Simulation summary

## CrGe2 [P6222, hexagonal]
r²SCAN results
degree of elongation of the equilibrium particle shape: 1.01
equilibrium crystal shape (ECS) flatness: 1
weighted surface energy γ̄ (Wulff shape): 0.748 J m-2
formation energy of a 5-nanometer particle: 0.271 eV atom⁻¹
sphericity of the equilibrium crystal shape: 0.96

## Nb2GaC MAX phase [P63/mmc]
r²SCAN results
degree of elongation of the equilibrium particle shape: 1.22
equilibrium crystal shape (ECS) flatness: 1
largest {hkl} Wulff area fraction: 48 %
weighted surface energy γ̄ (Wulff shape): 2.25 J m-2
formation energy of a 5-nanometer particle: -0.345 eV atom⁻¹
sphericity of the equilibrium crystal shape: 0.94

## Nb5Se4 [I4/m, tetragonal]
r2SCAN+rVV10 results
degree of elongation of the equilibrium particle shape: 1.62
equilibrium crystal shape (ECS) flatness: 1
largest {hkl} Wulff area fraction: 41 %
weighted surface energy γ̄ (Wulff shape): 1.024 J m-2
formation energy of a 5-nanometer particle: -0.659 eV atom⁻¹
sphericity of the equilibrium crystal shape: 0.90

## Zr3O [P6322, hexagonal]
r²SCAN results
degree of elongation of the equilibrium particle shape: 1.06
equilibrium crystal shape (ECS) flatness: 1
weighted surface energy γ̄ (Wulff shape): 1.824 J m-2
formation energy of a 5-nanometer particle: -1.256 eV atom⁻¹
sphericity of the equilibrium crystal shape: 0.95

## LiSr2InGe2 [Pnma]
r2SCAN+rVV10 results
degree of elongation of the equilibrium particle shape: 1
equilibrium crystal shape (ECS) flatness: 1.08
largest {hkl} Wulff area fraction: 29 %
weighted surface energy γ̄ (Wulff shape): 0.90 J m-2
formation energy of a 5-nanometer particle: -0.485 eV atom⁻¹
sphericity of the equilibrium crystal shape: 0.96

## Mn5Ge3 [P63/mcm, hexagonal]
r2SCAN+rVV10 results
degree of elongation of the equilibrium particle shape: 1
equilibrium crystal shape (ECS) flatness: 1.19
largest {hkl} Wulff area fraction: 31 %
weighted surface energy γ̄ (Wulff shape): 1.564 J m-2
formation energy of a 5-nanometer particle: -0.056 eV atom⁻¹
sphericity of the equilibrium crystal shape: 0.97

## MgB7 [Imma]
r2SCAN+rVV10 results
degree of elongation of the equilibrium particle shape: 1.012
equilibrium crystal shape (ECS) flatness: 1.2
weighted surface energy γ̄ (Wulff shape): 2.75 J m-2
formation energy of a 5-nanometer particle: 0.012 eV atom⁻¹

## Sc5Sb4Te [Immm]
r2SCAN+rVV10 results
degree of elongation of the equilibrium particle shape: 1.01
equilibrium crystal shape (ECS) flatness: 1.003
weighted surface energy γ̄ (Wulff shape): 0.70 J m-2
formation energy of a 5-nanometer particle: -1.033 eV atom⁻¹
sphericity of the equilibrium crystal shape: 0.82

## Sc12Ni6Te [Im-3, cubic]
r2SCAN+rVV10 results
degree of elongation of the equilibrium particle shape: 1
equilibrium crystal shape (ECS) flatness: 1
weighted surface energy γ̄ (Wulff shape): 1.39 J m-2
formation energy of a 5-nanometer particle: -0.224 eV atom⁻¹
sphericity of the equilibrium crystal shape: 0.95
A({100})/A_total from the Wulff construction: 0.0 %

## tribarium diarsenate [R-3m, rhombohedral]
r2SCAN+rVV10 results
degree of elongation of the equilibrium particle shape: 1
equilibrium crystal shape (ECS) flatness: 1.22
largest {hkl} Wulff area fraction: 28 %
weighted surface energy γ̄ (Wulff shape): 0.82 J m-2
formation energy of a 5-nanometer particle: -2.489 eV atom⁻¹
sphericity of the equilibrium crystal shape: 0.946

## BaLa2BeO5 [P21/c]
r²SCAN results
degree of elongation of the equilibrium particle shape: 1.1
equilibrium crystal shape (ECS) flatness: 1.145
largest {hkl} Wulff area fraction: 27 %
weighted surface energy γ̄ (Wulff shape): 0.99 J m-2
formation energy of a 5-nanometer particle: -3.266 eV atom⁻¹
sphericity of the equilibrium crystal shape: 0.94

## Sr2Au3Hg [Cm, monoclinic]
r2SCAN+rVV10 results
degree of elongation of the equilibrium particle shape: 1.01
equilibrium crystal shape (ECS) flatness: 1.213
weighted surface energy γ̄ (Wulff shape): 0.80 J m-2
formation energy of a 5-nanometer particle: -0.547 eV atom⁻¹
sphericity of the equilibrium crystal shape: 0.93

## Bi2SbSe3 [P-3m1, trigonal]
r2SCAN+rVV10 results
degree of elongation of the equilibrium particle shape: 1
equilibrium crystal shape (ECS) flatness: 3.37
largest {hkl} Wulff area fraction: 61 %
weighted surface energy γ̄ (Wulff shape): 0.31 J m-2
formation energy of a 5-nanometer particle: -0.267 eV atom⁻¹
sphericity of the equilibrium crystal shape: 0.73

## Zr6ON2 [Pnnm, orthorhombic]
r²SCAN results
degree of elongation of the equilibrium particle shape: 1.12
equilibrium crystal shape (ECS) flatness: 1.042
largest {hkl} Wulff area fraction: 25 %
weighted surface energy γ̄ (Wulff shape): 1.91 J m-2
formation energy of a 5-nanometer particle: -1.306 eV atom⁻¹
sphericity of the equilibrium crystal shape: 0.96

## Sc4RuCu3 [P4/mmm, tetragonal]
r²SCAN results
degree of elongation of the equilibrium particle shape: 1
equilibrium crystal shape (ECS) flatness: 1.104
weighted surface energy γ̄ (Wulff shape): 1.58 J m-2
formation energy of a 5-nanometer particle: -0.169 eV atom⁻¹
sphericity of the equilibrium crystal shape: 0.95

## SnGeO4 [Cmmm]
r²SCAN results
degree of elongation of the equilibrium particle shape: 1.165
equilibrium crystal shape (ECS) flatness: 1.03
largest {hkl} Wulff area fraction: 19 %
weighted surface energy γ̄ (Wulff shape): 1.42 J m-2
formation energy of a 5-nanometer particle: -1.675 eV atom⁻¹
sphericity of the equilibrium crystal shape: 0.96

## Li15Mg4Ge [P4/mmm, tetragonal]
r2SCAN+rVV10 results
degree of elongation of the equilibrium particle shape: 1
equilibrium crystal shape (ECS) flatness: 1.135
largest {hkl} Wulff area fraction: 23 %
weighted surface energy γ̄ (Wulff shape): 0.66 J m-2
formation energy of a 5-nanometer particle: 0.018 eV atom⁻¹
sphericity of the equilibrium crystal shape: 0.96

## Ba2IrO5 [Pnma, orthorhombic]
r²SCAN results
degree of elongation of the equilibrium particle shape: 1.639
equilibrium crystal shape (ECS) flatness: 1.25
largest {hkl} Wulff area fraction: 38 %
weighted surface energy γ̄ (Wulff shape): 0.65 J m-2
formation energy of a 5-nanometer particle: -1.983 eV atom⁻¹
sphericity of the equilibrium crystal shape: 0.88

## HfSnO4 [Cmmm, orthorhombic]
r²SCAN results
degree of elongation of the equilibrium particle shape: 1.19
equilibrium crystal shape (ECS) flatness: 1.13
largest {hkl} Wulff area fraction: 37 %
weighted surface energy γ̄ (Wulff shape): 1.494 J m-2
formation energy of a 5-nanometer particle: -2.660 eV atom⁻¹
sphericity of the equilibrium crystal shape: 0.93

## monoclinic GaAlO3 [C2/m, monoclinic]
r2SCAN+rVV10 results
degree of elongation of the equilibrium particle shape: 1.28
equilibrium crystal shape (ECS) flatness: 1.502
largest {hkl} Wulff area fraction: 42 %
weighted surface energy γ̄ (Wulff shape): 1.16 J m-2
formation energy of a 5-nanometer particle: -2.621 eV atom⁻¹
sphericity of the equilibrium crystal shape: 0.82

## Nb3SeS3 [P63/m]
r²SCAN results
degree of elongation of the equilibrium particle shape: 1.35
equilibrium crystal shape (ECS) flatness: 1
largest {hkl} Wulff area fraction: 57 %
weighted surface energy γ̄ (Wulff shape): 0.76 J m-2
formation energy of a 5-nanometer particle: -1.074 eV atom⁻¹
sphericity of the equilibrium crystal shape: 0.92

## stannite Cu2CdGeTe4
r2SCAN+rVV10 results
degree of elongation of the equilibrium particle shape: 1
equilibrium crystal shape (ECS) flatness: 1.138
weighted surface energy γ̄ (Wulff shape): 0.51 J m-2
formation energy of a 5-nanometer particle: -0.086 eV atom⁻¹
sphericity of the equilibrium crystal shape: 0.95

## Hf2TiO6 [P42/mnm]
r2SCAN+rVV10 results
degree of elongation of the equilibrium particle shape: 1.37
equilibrium crystal shape (ECS) flatness: 1
largest {hkl} Wulff area fraction: 53 %
weighted surface energy γ̄ (Wulff shape): 1.38 J m-2
formation energy of a 5-nanometer particle: -3.511 eV atom⁻¹
sphericity of the equilibrium crystal shape: 0.902

## Nb3NiSi3 [C2/m, monoclinic]
r²SCAN results
degree of elongation of the equilibrium particle shape: 1.05
equilibrium crystal shape (ECS) flatness: 1.04
largest {hkl} Wulff area fraction: 16 %
weighted surface energy γ̄ (Wulff shape): 2.065 J m-2
formation energy of a 5-nanometer particle: -0.453 eV atom⁻¹
sphericity of the equilibrium crystal shape: 0.94